sodium cadmium vanadium sulfide Na₃Cd₄VS₈ (P4̄, #81) by r2SCAN meta-GGA => calculated density 3.34 g/cm³, E_compound − E_competing phases 85 meV/atom, cohesion energy 3.18 eV/atom
Cu3NbO4 (P2/c) by r2SCAN meta-GGA => calculated density 5.66 g/cm³, E_compound − E_competing phases 119 meV/atom, cohesion energy 5.12 eV/atom
terbium iron nickel carbide Tb₂FeNiC₂ (P4₂/mnm, #136) by r2SCAN meta-GGA => calculated density 8.14 g/cm³, density of states at the Fermi level 0.074 per eV per atom
Nb-Cu compound Nb₄Cu₃ (P6/mmm, #191) by r2SCAN meta-GGA => calculated density 8.78 g/cm³, cohesion energy 5.33 eV/atom, density of states at the Fermi level 0.833 per eV per atom
lanthanum silver oxide La₃AgO₅ (Pnma, #62) by r2SCAN meta-GGA => calculated density 6.63 g/cm³, E_compound − E_competing phases 85 meV/atom, cohesion energy 6.23 eV/atom
iridium silicide Ir₂Si₃ (P6₃/mmc, #194) by r2SCAN meta-GGA => calculated density 10.24 g/cm³, E_compound − E_competing phases 111 meV/atom, cohesion energy 6.22 eV/atom, density of states at the Fermi level 0.29 per eV per atom
SrLaAl (P-4m2) by r2SCAN meta-GGA => calculated density 3.60 g/cm³, E_compound − E_competing phases 36 meV/atom, cohesion energy 3.38 eV/atom, density of states at the Fermi level 0.61 per eV per atom
Y₂Mg₄C₃Se (P2₁/m, #11) by r2SCAN meta-GGA => calculated density 3.66 g/cm³, E_compound − E_competing phases 104 meV/atom, cohesion energy 4.51 eV/atom, density of states at the Fermi level 0.19 per eV per atom
InWN3 (Pnma) by r2SCAN meta-GGA => calculated density 8.40 g/cm³, E_compound − E_competing phases 72 meV/atom, cohesion energy 5.20 eV/atom
scandium nickel indium silicide Sc₄Ni₂In₃Si (P2/m, #10) by r2SCAN meta-GGA => calculated density 5.91 g/cm³, E_compound − E_competing phases 38 meV/atom, cohesion energy 4.36 eV/atom, density of states at the Fermi level 0.43 per eV per atom
SrIr5Ge3 (P21/m) by r2SCAN meta-GGA => calculated density 14.16 g/cm³, E_compound − E_competing phases 77 meV/atom, cohesion energy 5.85 eV/atom, density of states at the Fermi level 0.40 per eV per atom
tin niobium selenide SnNbSe₄ (P312, #149) by r2SCAN+rVV10 => calculated density 5.90 g/cm³, E_compound − E_competing phases 18 meV/atom, cohesion energy 4.22 eV/atom, density of states at the Fermi level 0.14 per eV per atom
scandium zirconium nitride Sc₄ZrN₂ (P3̄m1, #164) by r2SCAN meta-GGA => calculated density 4.19 g/cm³, E_compound − E_competing phases 26 meV/atom, cohesion energy 5.72 eV/atom, density of states at the Fermi level 0.50 per eV per atom
zinc molybdenum nitride Zn₃Mo₂N₄ (P3m1, #156) by r2SCAN meta-GGA => calculated density 7.27 g/cm³, E_compound − E_competing phases 63 meV/atom, cohesion energy 4.20 eV/atom, density of states at the Fermi level 0.06 per eV per atom
silver hexachlororhenate (Ag₂ReCl₆) (R3̄, #148) by r2SCAN+rVV10 => calculated density 5.04 g/cm³, E_compound − E_competing phases -30 meV/atom, cohesion energy 3.30 eV/atom
Mn2F5 (P-1) by r2SCAN+U => calculated density 3.65 g/cm³, E_compound − E_competing phases -5 meV/atom; vs expt.: Mn2F5 (phase not stated): density 3.93 g/cm³ (powder, X-ray density from the cell, X-ray diffraction)